DFT results

formula; functional; remark; density [g/cm³]; Young's modulus [GPa]; mean coordination; mean bond length [Å]; formation energy [eV/atom]
amorphous In18Sb5Te46Se31; r²SCAN+rVV10; a learned potential made the glass; 5.646; 25.458; 3.018; 2.767; -0.201